Simulation summary

The (221) surface of HfTaCo (space group P4/mbm) (no spin) was studied in r²SCAN, where its surface energy equals 2.43 J/m^2.

BeSiP2(320) surface (space group Pna21) was studied in r²SCAN (remark: may be polar), where its surface energy equals 1.15 J/m^2.

ordered GeSe0.75S0.25(001) surface (space group P-1) was studied in r²SCAN+rVV10, where its surface energy equals 0.25 J/m^2.

Sc3Au3SnGe2(11-20) surface (space group P3m1) was studied in r²SCAN, where its surface energy equals 1.47 J/m^2.

CdSbAs(110) surface (space group I212121) was studied in r²SCAN (remark: may be polar), where its surface energy equals 0.66 J/m^2.

The (100) surface of GeB2Te (space group I-42d) was studied in r²SCAN, where its surface energy equals 0.64 J/m^2.

Y2NiRh(211) surface (space group Fm-3m) (NM calculation) was studied in r²SCAN, where its surface energy equals 1.28 J/m^2.

copper(I) sulfide(11-20) surface (space group P63/mmc) was studied in r²SCAN+rVV10 (remark: perhaps lowered by a distortion), where its surface energy equals 0.36 J/m^2.

Within r²SCAN, Au5Sn(0001) surface (space group R32) is found to have a surface energy of 0.74 J/m^2.

Within r²SCAN, Sr6La2Al4O15(11-1) surface (space group Cc) is found to have a surface energy of 1.16 J/m^2.

PmCu2BS4(001) surface (space group I-42m) was studied in r²SCAN (remark: may be polar), where its surface energy equals 1.12 J/m^2.

Within r²SCAN+rVV10, the (100) surface of LaBN2 (space group P21) is found to have a surface energy of 1.26 J/m^2.